Calculated properties

At the r²SCAN+rVV10//rev-vdW-DF2 level, the reaction Ru(C6H6)(tmm)* → Ru(cyclo[CCHCHCHCHCH])(tmm)* + H* on Ru(0001) precovered with 7.5 CO per nm² (1.59 nm² cell, tmm: trimethylenemethane) (remark: the same calculation in rev-vdW-DF2 missed its lab check on clean surfaces' barriers; any barrier to entering the layer is left out) shows a transition-state energy relative to the gas-phase reactant of -1.28 eV.